| crystal | system | method | remark | transition-state destabilization relative to the clean surface, both energies referenced to the gas (positive = less stable) [eV] |
|---|---|---|---|---|
| Ru(acac)2(CO)2* → Ru(acac)(CO)2* + acac* on Ru(0001)/NH (3.8 NH per nm²) | 1.59 nm² cell, acac: acetylacetonate | optB88-vdW//rev-vdW-DF2 | the same calculation in rev-vdW-DF2 missed its lab check on clean surfaces' barriers; DFT didn't follow the whole path; the clean surface's value is doubtful | 0.62 |